DFT results

O1-NiO2 by r²SCAN+U + spin-orbit coupling (remark: The undoped crystal's own electrons and holes change the coefficient by 10 μV/K or more up to 10¹⁸ per cm³ at 900 K, and the second set's often at heavier doping and lower temperature too. Those values hang on the gap, and on giving electrons and holes the same relaxation time. HSE06 gives these bands a gap of 2.49 eV) => Seebeck coefficient at zero doping and 900 K with 1/τ(E) ∝ DOS(E) -690 μV/K
calcite-type InBO3 [R-3c, #167] by DFT (r2SCAN) => axial strain εa (%) at a volume strain of 1% 0.20, percentage lattice strain Δc/c at 1% volume dilatation 0.60
huntite-type DyAl3B4O12 by DFT (r2SCAN) => mean phonon frequency ⟨ω⟩ for Dy atoms 124 1/cm, mean phonon frequency ⟨ω⟩ for Al atoms 421 1/cm, mean phonon frequency ⟨ω⟩ for B atoms 919 1/cm, mean phonon frequency ⟨ω⟩ for O atoms 554 1/cm
BeMgO2 [Pna2_1, #33] by DFT (r2SCAN) => largest linear electro-optic coefficient 2.24 pm/V, largest product of the cubed refractive index and the Pockels coefficient 11.1 pm/V, max. EO figure of merit n³r/εr (εr parallel to the field) 1.42 pm/V
MnFeP2O8 [P2_1/m, #11] by r²SCAN+U and HSE06 => frequency of the strongest IR mode 1079 1/cm, band strength A of the most intense IR absorption 2325 km/mol, total integrated IR intensity 11922 km/mol, highest polar longitudinal optical phonon frequency 1229 1/cm
rock-salt GdP by DFT (r2SCAN) => √⟨u²⟩ per Cartesian component for Gd at 298 K 0.075 Å, √⟨u²⟩ per Cartesian component for P at 298 K 0.078 Å
BiTa2O6F [Imma], holes by HSE06 + spin-orbit coupling => peak τ-scaled power factor σS²/τ at 300 K 18 ×10¹⁰ W/(m K² s), peak τ-scaled power factor σS²/τ at 600 K 24 ×10¹⁰ W/(m K² s), peak τ-scaled power factor σS²/τ at 900 K 27 ×10¹⁰ W/(m K² s)
Al2AuBa [Cmcm, #63] by DFT (r2SCAN) => λep 0.40, percentage of the electron-phonon coupling constant λ from the three lowest branches 17 %, superconducting critical temperature Tc 0.26 K, anisotropic Tc 0.31 K, critical temperature Tc estimated with McMillan's equation 0.31 K, Tc (Allen-Dynes) 0.32 K
MnTb7I12 [R-3, #148] by r²SCAN+rVV10 => √⟨u²⟩ per Cartesian component for Tb at 298 K 0.110 Å, √⟨u²⟩ per Cartesian component for Mn at 298 K 0.100 Å, √⟨u²⟩ per Cartesian component for I at 298 K 0.136 Å
SnZnAg2Te2S2 [Fmm2, #42], hole carriers by r²SCAN + spin-orbit coupling (remark: The undoped crystal's own electrons and holes change the coefficient by 10 μV/K or more up to 10²⁰ per cm³ at 300 K, up to 10²⁰ at 600 K and up to 10²⁰ at 900 K, and the second set's often at heavier doping and lower temperature too. Those values hang on the overlap, and on giving electrons and holes the same relaxation time. r2SCAN can close a real gap. HSE06 gives these bands a gap of 0.24 eV) => peak τ-scaled power factor σS²/τ at 300 K 24 ×10¹⁰ W/(m K² s), peak τ-scaled power factor σS²/τ at 600 K 42 ×10¹⁰ W/(m K² s), peak τ-scaled power factor σS²/τ at 900 K 50 ×10¹⁰ W/(m K² s)
Ba4Se3S [R-3m, #166], temperature: 600 K by r²SCAN+rVV10 => third-order force as a percentage of the second-order force for classical thermal displacements 29, percentage share of four-phonon interactions in the scattering of heat-conducting phonons 19, percentage contribution of tunneling to thermal conductivity 7
CH3CoNa3O7P2 [P2_1/m, #11] by hybrid DFT (HSE06) => clamped-ion dielectric permittivity ε(∞) 2.46, n 1.57, n_max − n_min 0.023, normal-incidence reflectance below the band gap 0.049, electronic polarizability αe 15.0 Å³ per formula unit
CaBa2B6O12 [R-3, #148], hole carriers by HSE06 + spin-orbit coupling => thermopower S with 1e+18 carriers/cm³ at 300 K 726 μV/K, thermopower S with 1e+19 carriers/cm³ at 300 K 528 μV/K, thermopower S with 1e+20 carriers/cm³ at 300 K 329 μV/K, thermopower S with 1e+21 carriers/cm³ at 300 K 127 μV/K
Heusler AlNi2Sc by DFT (r2SCAN) => phonon cutoff energy 42 meV
MoLa3O7 [P2_12_12_1, #19] by r²SCAN+U and HSE06 (remark: signs depend on the cell's orientation) => e14 0.08 C m⁻², e25 -0.19 C m⁻², e36 0.17 C m⁻²